{"formula": "PbSeTeZn", "sg": "P3m1", "xc": "r2SCAN meta-GGA", "lowest zone-center optical phonon frequency (negative if imaginary) [cm⁻¹]": 22.01}
{"formula": "AlCr8Ta3", "sg": "P3m1", "xc": "DFT (PBE)", "formation energy [eV per atom]": -0.1}
{"formula": "Si4TaTi", "sg": "P21/m", "case": "under biaxial strain of +0.5% in the (001) plane", "xc": "DFT-LDA", "mean atomic volume [A^3/atom]": 14}
{"formula": "PdSe4Zr", "sg": "P2/m", "case": "ε_[001] = +2.4%, uniaxial", "xc": "rev-vdW-DF2", "a-axis lattice constant [Å]": 5.809, "unit-cell edge length b [Å]": 3.760, "cell parameter along the c axis [Å]": 6.264, "crystallographic density D_x [g/cm^3]": 6.233, "avg. NN distance r_NN [Å]": 2.601, "minimum first-shell distance around Se [Å]": 2.554}
{"formula": "MnFeNi6", "sg": "P4/mmm", "xc": "DFT-LDA", "density of electronic states g(E) within roughly 0.2 eV on either side of the Fermi level [states/eV per atom]": 0.791, "spin polarisation in the vicinity of the Fermi level [%]": -35.80, "max. atomic spin moment m_s [μ_B]": 3.141}
{"formula": "melilite-type Ba2CoO7Si2", "case": "(100)-layered antiferromagnetic order", "xc": "r2SCAN0", "calculated E_g (direct) [eV]": 5.708, "max. atomic spin moment m_s [μ_B]": 2.741}
{"formula": "SnGeSeTe", "sg": "Pmn21", "case": "+3% biaxial strain in the (010) plane, other dimensions held", "xc": "rev-vdW-DF2", "remark": "doubtful", "m_e* [mₑ]": 0.30}
{"formula": "CaF6Pd", "sg": "R-3", "xc": "DFT (PBE)", "calculated E_gap [eV]": 2.2}
{"formula": "rock-salt YS", "sg": "Fm-3m", "case": "at 1.5 GPa", "xc": "r2SCAN meta-GGA", "density of electronic states g(E) within roughly 0.2 eV on either side of the Fermi level [states/eV per atom]": 0.413, "average electron speed at the Fermi level [10⁵ m/s]": 9.471}
{"formula": "Ag3Al5", "sg": "Amm2", "case": "ε_[001] = +2.25%, uniaxial", "xc": "EAM (force field)", "ΔE vs. the undeformed cell [meV per atom]": 1.777, "applied uniaxial stress (σ > 0 for tension) [GPa]": 1.364}
{"formula": "simple cubic tin", "case": "at 4 gigapascals", "xc": "WC", "density of electronic states g(E) within roughly 0.2 eV on either side of the Fermi level [states/eV per atom]": 0.519, "average electron speed at the Fermi level [10⁵ m/s]": 13.73}
{"formula": "Cu2Ir", "sg": "P-3m1", "case": "(0001) plane strained biaxially by -4.5%, remaining dimensions unchanged", "xc": "SCAN", "density of electronic states g(E) within roughly 0.2 eV on either side of the Fermi level [states/eV per atom]": 0.537}
{"formula": "CO8Si2Sn", "sg": "P3", "xc": "MACE-MPA-0+D3(BJ) (machine-learned potential)", "remark": "without LO-TO splitting", "top zone-centre optical mode [cm⁻¹]": 1144}
{"formula": "BaC2 (barium carbide)", "sg": "I4/mmm", "case": "at the lattice parameters of SrC2", "xc": "DFT (PBE)", "remark": "without LO-TO splitting", "top zone-centre optical mode [cm⁻¹]": 1913}
{"formula": "ordered GaTe0.5Se0.5", "sg": "P3m1", "xc": "rev-vdW-DF2", "remark": "without LO-TO splitting", "top zone-centre optical mode [cm⁻¹]": 282}
{"formula": "BiNaO6Zr2", "sg": "R3", "xc": "HSE06 hybrid DFT", "calculated E_gap [eV]": 4.4}